First-principles data

## YBi2MnO6 (space group P1)
r2SCAN+U and HSE06 results
maximum longitudinal piezoelectric stress coefficient: 3.79 C/m²
maximum longitudinal piezoelectric strain coefficient: 35.3 pC/N
largest shear piezoelectric modulus d: 49.7 pC/N
hydrostatic charge coefficient d_h (absolute value): 29.3 pC/N
maximum longitudinal piezoelectric voltage coefficient: 104 mV m/N
maximum thickness-mode electromechanical coupling coefficient k_t²: 27.5 %